clean Mo(110), reaction MoCl5 → MoCl4* + Cl* at a full inhibitor layer of phenylphosphonic acid (bound by PhPO3H2 → PC6H6O3* + ½ H2; 2.0 per nm²), less one molecule per cell,, 10 Pa gas pressure, 1.54 nm² cell
functional: transition-state theory on optB88-vdW//r²SCAN+rVV10
remark: not checked against measurements; with estimated vibrations
log10 of the gross forward rate per site in s⁻¹ at 400 °C, not corrected for the reverse reaction: 4.1

amorphous HfO2 with 6.7 OH per nm², ZrCl4 adsorbed on a full inhibitor layer of aniline (bound by aniline + OH* → C6H6N* + H2O; 4.2 per nm²), less one molecule per cell,, 1.19 nm² cell
functional: HSE06-D3(BJ)//r²SCAN+rVV10
remark: not checked against measurements; includes a rearrangement of the surface; one patch of a glass that a learned potential made
adsorption energy for molecular (undissociated) adsorption, negative if favorable: -1.95 eV

clean Ru(0001), reaction [C5H7O2]* + HfCp2Me2 → Me* + [C5H7O2]Hf(C5H5)2Me* (HfCp2Me2 = bis(cyclopentadienyl)dimethylhafnium) at a full inhibitor layer of acetylacetone (enol) (bound by Hacac → C5H7O2* + ½ H2; 2.5 per nm²), less one molecule per cell,, in-plane cell area 1.57 nm²
functional: r²SCAN+rVV10
remark: not checked against measurements; from a constrained structure, not a true saddle
transition-state energy relative to the separated reactants: -0.34 eV
energy barrier with respect to the adsorbed state: 0.81 eV

clean Cu(111), reaction Si(NCO)4 → Si(NCO)3* + NCO*, in-plane cell area 0.88 nm²
functional: r²SCAN+rVV10
remark: an unconfirmed saddle
lower limit of the transition-state imaginary frequency: 163 cm-1
ZPE correction to the transition-state energy, relative to the separated reactants: -0.05 eV

a-SiO2 slab with 4.1 surface OH per nm², reaction O-[C5H10F3Si]* + HfCl4 → O-HfCl3* + [C5H10F3Si]Cl at a full inhibitor layer of (dimethylamino)dimethyl(3,3,3-trifluoropropyl)silane (bound by SiMe2(C2H4CF3)(NMe2) + H* → SiC5H10F3* + C2H7N; 2.1 per nm²), less one molecule per cell,, 10 Pa gas pressure, 1.45 nm² cell
functional: transition-state theory on HSE06-D3(BJ)//r²SCAN+rVV10
remark: not checked against measurements; one patch of a glass that a learned potential made; the slab has a lower form; with estimated vibrations
log10 of the site-normalised net rate (s⁻¹) at 150 °C, parallel reactions not considered: -4.2
log10 of the site-normalised net rate (s⁻¹) at 250 °C, parallel reactions not considered: -3.5
log10 of the site-normalised net rate (s⁻¹) at 350 °C, parallel reactions not considered: -3.1

bare TiN(100) slab, bis(ethylcyclopentadienyl)ruthenium adsorbed on a full inhibitor layer of 1,3-diisopropylimidazol-2-ylidene (bound by IiPr → C9H15N2* + ½ H2; 1.7 per nm²), less one molecule per cell,, in-plane cell area 1.78 nm²
functional: transition-state theory on rev-vdW-DF2//r²SCAN+rVV10
remark: not checked against measurements; its electronic state is in doubt; with estimated vibrations
Arrhenius E_des for intact molecular desorption at 250 °C: 0.87 eV
log10 of the first-order rate constant for molecular desorption in s⁻¹ at 150 °C: 7.8
log10 of the first-order rate constant for molecular desorption in s⁻¹ at 250 °C: 9.9
log10 of the first-order rate constant for molecular desorption in s⁻¹ at 350 °C: 11.2

(0001)-oriented hexagonal La2O3 with a hydroxyl-terminated surface carrying 10.0 OH sites per nm², reaction MoO2Cl2 → MoO2Cl* + Cl*, 10 Pa gas pressure, 1.20 nm² cell
functional: transition-state theory on r²SCAN+rVV10
remark: this method missed its lab check on sticking probabilities; a higher saddle may lie on the way; an unconfirmed saddle; includes a surface proton's move; other bonds change too; the product can fall back, so it assumes a further step that takes 1 s; the product is barely a minimum; the slab has a lower form; the surface has many forms, and lower ones may exist; with estimated vibrations
log10 of the site-normalised net rate (s⁻¹) at 150 °C, parallel reactions not considered: -0.8
log10 of the site-normalised net rate (s⁻¹) at 250 °C, parallel reactions not considered: -0.6
log10 of the site-normalised net rate (s⁻¹) at 350 °C, parallel reactions not considered: -0.5
log10 of the site-normalised net rate (s⁻¹) at 450 °C, parallel reactions not considered: -0.3

wurtzite CoO(0001) with 5.7 bridging OH per nm² (a model of cobalt's native oxide), reaction HfCl4 → HfCl3* + Cl* at a full inhibitor layer of butanethiol (bound by BuSH + OH* → C4H9S* + H2O; 5.7 per nm²), less one molecule per cell,, 1.40 nm² cell, gas at 10 Pa
functional: transition-state theory on optB88-vdW//r²SCAN+rVV10
remark: not checked against measurements; from a constrained structure, not a true saddle; the top may be a constrained point on the way into the layer; the top of the way in, as none of the reaction's own was located; this method nearly closes the oxide's gap; with estimated vibrations
base-10 logarithm of the unimolecular rate constant from the adsorbed state in s⁻¹ at 250 °C: 0.6

H-covered Si0.5Ge0.5(100)-(2×1) in which both atoms of every dimer carry one H each, reaction Ge-H* + SiH3Cl → Ge-SiH3* + HCl, in-plane cell area 1.22 nm²
functional: rev-vdW-DF2//r²SCAN+rVV10
remark: not checked against measurements; one random arrangement of the alloy
final-state energy with products adsorbed, relative to reactants at infinite separation: 0.29 eV
reaction energy to the fully separated products, referenced to the separated reactants: 0.43 eV
energy cost of desorbing the volatile by-product: 0.14 eV

disordered RuO2 layer on Ru(0001), with 3.8 OH per nm² (a model of ruthenium's native oxide), H2 adsorbed on a full inhibitor layer of bis(dimethylamino)dimethylsilane (bound by SiMe2(NMe2)2 + H* → SiC4H12N* + C2H7N; 1.9 per nm²), 1.57 nm² cell
functional: r²SCAN+rVV10
remark: one patch of a glass that a learned potential made; the reference surface relaxed to a lower form
d(H_ads–O_surf), shortest: 2.55 angstrom
total Bader charge of the adsorbed molecule: 0.00 e

clean distorted cubic-phase TaN(100), reaction [C5H4N]* + MoCl5 → Cl* + [C5H4N]MoCl4* at a full inhibitor layer of pyridine (bound by pyridine → C5H4N* + ½ H2; 5.2 per nm²), 10 Pa gas pressure, 1.54 nm² cell
functional: transition-state theory on rev-vdW-DF2//r²SCAN+rVV10
remark: not checked against measurements; a structure isn't fully relaxed; each molecule is taken to wait as the bound ion; from a constrained structure, not a true saddle; the adsorbed precursor is ionized, so this holds only at about one per cell; the final products' energy is unknown; the ideal slab's distortion is peculiar to this cell; the reference layer relaxed to a lower form; with estimated vibrations
log10 of the site-normalised net rate (s⁻¹) at 250 °C, parallel reactions not considered: -41.3
log10 of the site-normalised net rate (s⁻¹) at 400 °C, parallel reactions not considered: -29.8
log10 of the site-normalised net rate (s⁻¹) at 550 °C, parallel reactions not considered: -23.6

clean W(110), reaction [C6H6N]* + HfCp2Me2 → Me* + [C6H6N]Hf(C5H5)2Me* (HfCp2Me2 = bis(cyclopentadienyl)dimethylhafnium) at a full inhibitor layer of aniline (bound by aniline → C6H6N* + ½ H2; 2.7 per nm²), in-plane cell area 1.48 nm²
functional: optB88-vdW//r²SCAN+rVV10
remark: not checked against measurements; from a constrained structure, not a true saddle
transition-state energy relative to the separated reactants: -0.63 eV

amorphous MoO3 with 4.1 OH per nm² (a model of molybdenum's native oxide), reaction C6H11* + H2O → C6H12O + H* at a full inhibitor layer of 3-hexyne (bound by hexyne + H* → C6H11*; 2.7 per nm²), 1.46 nm² cell
functional: optB88-vdW//r²SCAN+rVV10
remark: r2SCAN+rVV10 missed its lab check on layers' densities and losses; a higher saddle may lie on the way; an unconfirmed saddle; one patch of a glass that a learned potential made
energy barrier with respect to the adsorbed state: 1.79 eV
transition-state energy relative to the separated reactants: 0.88 eV

amorphous Al2O3 with 7.2 OH per nm², reaction [C2H3O2]* + MoO2(acac)2 → acac* + [C2H3O2]MoO2(acac)* (MoO2(acac)2 = bis(acetylacetonato)dioxomolybdenum) at a full inhibitor layer of acetic acid (bound by AcOH + OH* → C2H3O2* + H2O; 5.4 per nm²), 1.11 nm² cell
functional: optB88-vdW//r²SCAN+rVV10
remark: not checked against measurements; a higher saddle may lie on the way; from a constrained structure, not a true saddle; one patch of a glass that a learned potential made; the reference layer relaxed to a lower form; the slab has a lower form
transition-state energy relative to the separated reactants: 1.60 eV

Cu2O(100) with 5.6 bridging OH per nm² (a model of copper's native oxide), carrying the product of O-H* + Mo(MeCp)(CO)2(NO) → O-Mo(CO)2(NO)* + MeCpH, reaction Mo(CO)2(NO)* + H2 → MoH(CO)2(NO)* + H* (with that H on an atom that held the fragment), 10 Pa gas pressure, 1.43 nm² cell
functional: transition-state theory on rev-vdW-DF2//r²SCAN+rVV10
remark: not checked against measurements; the product can fall back, so it assumes a further step that takes 1 s
log10 of the site-normalised net rate (s⁻¹) at 150 °C, parallel reactions not considered: -9.7
log10 of the site-normalised net rate (s⁻¹) at 250 °C, parallel reactions not considered: -9.7
log10 of the site-normalised net rate (s⁻¹) at 350 °C, parallel reactions not considered: -9.8
log10 of the site-normalised net rate (s⁻¹) at 450 °C, parallel reactions not considered: -9.8

bare NiSi(010), in the setting Pnma, whose b is the shortest axis, bis(cyclopentadienyl)ruthenium adsorbed, 1.13 nm² cell
functional: r²SCAN+rVV10
remark: not checked against measurements; the adsorbed molecule has a nearly broken bond; the slab has a lower form
adsorption energy for molecular (undissociated) adsorption, negative if favorable: -2.31 eV